First-principles data

Q: What does rev-vdW-DF2//r²SCAN+rVV10 give for the reaction O(surface) + 2 HCl(g) → 2 Cl(surface) + H2O(g) on initially bare MgO(100), after replacing 2.8 O per nm² by 2 Cl each (1.41 nm² cell) (remark: not checked against measurements; a rebuilt layer, which a real surface needn't reach)?
A: The mean reaction energy (from zero up to this coverage) is -0.99 eV and the mean reaction energy (from 0.7 per nm² up to this coverage) is -1.10 eV.

Task: estimate the optB88-vdW//r²SCAN+rVV10 result for the reaction [C5H13O2Si]* + Ru(tmm)(CO)3 → [C5H13O2Si]Ru(tmm)(CO)2* + CO (Ru(tmm)(CO)3 = tricarbonyl(trimethylenemethane)ruthenium) at a full inhibitor layer of trimethoxy(propyl)silane (bound by Si(nPr)(OMe)3 + H* → SiC5H13O2* + CH4O; 2.0 per nm²) on amorphous TiO$_{2}$ surface with an OH density of 4.1 nm⁻² (1.46 nm² surface unit cell) (remark: not checked against measurements; one patch of a glass that a learned potential made).
Answer: reaction energy (from the separated reactants to the adsorbed products) 0.44 eV and reaction energy (from the separated reactants to the separated products) 0.71 eV

Q: What does PBEsol on r²SCAN+rVV10 geometries give for a freestanding ZrO$_{2}$ membrane with (001) faces and 12 cation layers, derived from the polar oIII polymorph (Pca2_1) (P$_{s}$ along c, 1 × (OH⁻ on the + face, H⁺ on the − face) adsorbed per cell of area 27 Å²) (remark: not checked against measurements)?
A: The surface energy (mean of both faces, relative to the crystal and free H2O at 0 K) is 1.16 J/m2, the energy relative to the bulk monoclinic (P21/c) phase and free H2O at 0 K is 212.8 meV per cation and the energy of the crystal that it was cut from relative to the bulk monoclinic (P21/c) phase is 52.3 meV per cation.

Task: estimate the r²SCAN + Boltzmann transport with a constant mean free path result for CsGa$_{7}$ [R$\bar{3}$m] (cell and coordinates from the r²SCAN meta-GGA) (remark: this method missed its lab check; a component's sign depends on the scattering that is assumed; so anisotropic that a polycrystal's value can lie far from the mean).
Answer: ordinary weak-field Hall coefficient at 295 K (negative if electron-like) (field along a) -75.9 ×10⁻¹⁰ m³/C, ordinary weak-field Hall coefficient at 295 K (negative if electron-like) (field along c) -14.0 ×10⁻¹⁰ m³/C and ordinary weak-field Hall coefficient at 295 K (negative if electron-like) (averaged over directions) -55.2 ×10⁻¹⁰ m³/C

Task: estimate the rev-vdW-DF2 result for a single As-for-Al substitution 4.4 Å under the mixed Al–Ir termination of IrAl(110) (remark: this method missed its lab check on pure metals).
Answer: substitution energy (As taken from gaseous AsH3 minus 3/2 H2, Al returned to solid Al) 2.61 eV

Q: What does r²SCAN on HSE06 geometries give for the nitrogen-arsenic pair ($\mathrm{N_{i}}$–$\mathrm{As_{Si}}$) in diamond cubic Si (charge +1, spin 1/2, about C1 symmetry, nucleus: Si with 1 N at 1.74 Å and 3 Si at 2.29 to 2.63 Å, with the most spin) (remark: this charge is never the stable one; the isotropic part lacks core polarization)?
A: The isotropic ²⁹Si hyperfine coupling a is -201 MHz and the axial ²⁹Si hyperfine coupling b (A∥ = a + 2b) is -48.4 MHz.

Task: estimate the HSE06 ΔSCF on r²SCAN geometries result for an In atom (neighbours O at 2.17, 2.17, 2.19, 2.21, 2.21 and 2.24 Å; nearest metal Zn at 2.97 Å) in amorphous indium gallium zinc oxide with an atomic ratio of In:Ga:Zn = 1:3:6 (defect-free, melt-quenched sample 1) (remark: not checked against measurements; a learned potential made the glass).
Answer: core-level In 3d binding-energy shift (relative to its element's mean in the defect-free film) -0.16 eV

Q: What does r²SCAN+rVV10 give for the reaction Hthd → thd* + H* (by O-H scission; Hthd = 2,2,6,6-tetramethyl-3,5-heptanedione (enol)) on bare W(110) (1.48 nm² cell)?
A: The O-H distance at the transition state (a bond that the reaction breaks) is 1.23 Å and the lower bound on the transition state's imaginary frequency is 1477 cm-1.

Task: estimate the rev-vdW-DF2 on r²SCAN+rVV10 geometries result for the reaction Si-H + H2 → Si-H + H2 of one molecule with one Si-H bond in amorphous hydrogenated silicon with 10 at.% hydrogen content (simulated as H$_{12}$Si$_{108}$) (cleaving one typical 1.5 Å bond, attacked Si center with r_Si–H = 1.50 Å and r_Si–Si = 2.33/2.35/2.48 Å, leaving H coordinated by 1 Si) (remark: barely checked against measurements; a learned potential made the glass; other bonds change too; some cells of the glass have a lower form; probably about 0.2 eV too low, to judge by coupled cluster on molecules).
Answer: transition-state energy (relative to the free gas and the empty glass) 2.34 eV

Task: estimate the DFT-PBEsol result for a 4-atom Al cluster on bare TiN(100) (lowest form found, unreacted with the surface) (remark: the same calculation in r2SCAN+rVV10 missed its lab check).
Answer: binding energy per atom against isolated adatoms (positive if bound) 0.66 eV, energy to detach one atom as an isolated adatom 1.15 eV, energy per atom relative to the bulk metal 0.35 eV, binding energy per atom against free atoms (positive if bound) 3.46 eV and energy to split into adsorbed clusters of 2 and 2 atoms 0.95 eV

Q: What does DFT-PBEsol give for B-doped m-Hf$_{0.5}$Zr$_{0.5}$O$_{2}$ (P21/c), 12.5 cat% B, with 3.12% compensating O vacancies (zero stress, one Hf$_{14}$Zr$_{14}$B$_{4}$O$_{62}$ special quasirandom structure (SQS))?
A: The mean static permittivity (at fixed strain) is 17.2, the lowest principal static permittivity (at fixed strain) is 15.0, the middle principal static permittivity (at fixed strain) is 17.7 and the highest principal static permittivity (at fixed strain) is 18.9.

Q: What does PBE0-D3(BJ)//ωB97X-D3(BJ) give for cleavage of the Si$_{2}$H$_{3}$–H bond in gas-phase Si$_{2}$H$_{4}$ (parent molecule: disilene) (remark: not checked against measurements)?
A: The bond dissociation energy at 0 K is 3.23 eV.

Q: What does HSE06 on r²SCAN+rVV10 geometries give for monoclinic (P21/c) HfO2 with Nd on 6.25% of the cation sites and compensating vacancies on 1.56% of the O sites (clamped to the polar phase's (001) plane at +2% biaxial strain, in its own lowest orientation, one quasi-random Hf30Nd2O63 cell) (remark: not checked against measurements; 4f levels left out)?
A: The computed band gap (counting any defect levels) is 4.98 eV.

Task: estimate the HSE06 on r²SCAN geometries result for interstitial H (charge 0; as H on metal; nearest metals Zn at 1.8 Å, Zn at 1.8 Å, In at 3.0 Å, In at 3.1 Å and Zn at 3.2 Å) in amorphous ternary oxide containing indium and zinc in a mole ratio of 1 to 2 (remark: not checked against measurements; a learned potential made the glass; the structure isn't a minimum in HSE06; this form is never the stable one in HSE06).
Answer: standard deviation of the whole ESR pattern from In, Ga and H hyperfine splittings 15.5 mT, standard deviation of the whole ESR pattern from In, Ga and H hyperfine splittings (without the nucleus that adds most) 4.5 mT and participation ratio of the spin (as a share of a cell of about 160 atoms) 0.051

Task: estimate the r²SCAN+rVV10//rev-vdW-DF2 result for AlHF adsorbed on the Rh (111) facet (remark: the same calculation in rev-vdW-DF2 missed its lab check; a bond is so stretched that an adsorbate may be little more than its pieces; the slab's lower magnetic state isn't used).
Answer: formation energy (against Al(s) and HF(g)) -3.84 eV

Task: estimate the r²SCAN + Boltzmann transport with a constant relaxation time result for LuAl [Pbcm] (r2SCAN-relaxed structure, c < a < b) (remark: this method missed its lab check on Hall coefficients for a constant mean free path; the mean Hall coefficient's sign depends on the scattering that is assumed).
Answer: ordinary weak-field Hall coefficient at 295 K (negative if electron-like) (field along a) 2.54 ×10⁻¹⁰ m³/C, ordinary weak-field Hall coefficient at 295 K (negative if electron-like) (field along b) -1.19 ×10⁻¹⁰ m³/C, ordinary weak-field Hall coefficient at 295 K (negative if electron-like) (field along c) 0.506 ×10⁻¹⁰ m³/C and ordinary weak-field Hall coefficient at 295 K (negative if electron-like) (averaged over directions) 0.619 ×10⁻¹⁰ m³/C

Q: What does PBE0-D3(BJ)//ωB97X-D3(BJ) give for the gas-phase dissociative ionization e⁻ + AlMe(Me-amd) → AlMe⁺ + Me-amd + 2 e⁻ (Me-amd: N,N'-dimethylacetamidinato) (remark: not checked against measurements)?
A: The thermochemical threshold energy at 0 K is 11.07 eV.

Q: What does r²SCAN+rVV10 give for the reaction O-H* + MoO2Cl2 → O-MoO2Cl* + HCl at a full inhibitor layer of butylphosphonic acid (bound by BuPO3H2 + OH* → PC4H10O3* + H2O; 4.7 per nm²), less one molecule per cell, on amorphous Ta$_{2}$O$_{5}$ surface with an OH density of 4.7 nm⁻² (1.27 nm² surface unit cell) (remark: not checked against measurements; one patch of a glass that a learned potential made; the reference layer relaxed to a lower form; the slab has a lower form)?
A: The transition-state energy (relative to the separated reactants) is 0.69 eV, the activation barrier (from the adsorbed state) is 1.91 eV, the shift of the transition-state energy by the inhibitor (inhibited less uninhibited surface, each at its best site) is 1.94 eV, the reaction energy (from the separated reactants to the adsorbed products) is -0.17 eV and the reaction energy (from the separated reactants to the separated products) is 0.05 eV.

Q: What does DFT-HSE06 give for a sodium interstitial ($\mathrm{Na_{i}}$) in beta-SiC (in the q = +1 charge state)?
A: The distance from Na to C (the 4 nearest C) is 1.98 Å, the stretching force constant between Na and C (the 4 nearest C) is 12.6 eV/Å², the distance from Na to Si (the 6 nearest Si) is 2.31 Å and the stretching force constant between Na and Si (the 6 nearest Si) is 7.9 eV/Å².

Task: estimate the PBEsol on r²SCAN geometries result for vacancy-assisted ruthenium migration in ZrN [Fm$\bar{3}$m] (occupying the N lattice site, associated with a missing N atom) (remark: not checked against measurements; activation energies built on it missed their lab check).
Answer: migration barrier (in all three dimensions) 3.08 eV and top of the highest hop in which the guest moves (above the lowest guest-vacancy pair) 1.77 eV

Task: estimate the ωB97M-V//ωB97X-D3(BJ) result for the gas-phase dissociation dmp⁺ (rearranged) → (CH3)2NCH2CH2CH + H⁺ (parent molecule: 3-dimethylaminopropyl radical) (remark: not checked against measurements; a ground state's spin is unsure).
Answer: dissociation energy at 0 K 13.14 eV

Q: What does harmonic transition-state theory on rev-vdW-DF2 give for SiCl$_{2}$CH$_{3}$(ads) → CH$_{3}$(ads) + SiCl$_{2}$(ads) on CoSi$_{2}$(111) with Si termination (remark: this method missed its lab check on barriers)?
A: The log10 of the forward rate constant in s⁻¹ (200 °C) is 3.2, the log10 of the forward rate constant in s⁻¹ (300 °C) is 4.8, the log10 of the forward rate constant in s⁻¹ (400 °C) is 5.9 and the log10 of the backward rate constant in s⁻¹ (300 °C, per site at unit coverages) is 5.9.

Q: What does DFT-HSE06 give for ruthenium at the boron position (RuB) in cubic BAs [F$\bar{4}$3m]?
A: The zero phonon line (hole capture at charge 0) is 0.92 eV.

Q: What does HSE06-D3(BJ)//r²SCAN+rVV10 give for the reaction Al* + 3 F* + pyridine(g) → Al vacancy + AlF3(py)(g) (py = pyridine) at a top Al atom (originally bonded to 2 O and 2 F) on amorphous Al2O3 with 7.2 F per nm² (1.11 nm² cell) (remark: not checked against measurements; one patch of a glass that a learned potential made; the surface is metastable, as it has a lower form)?
A: The overall reaction energy per atom removed is 1.28 eV.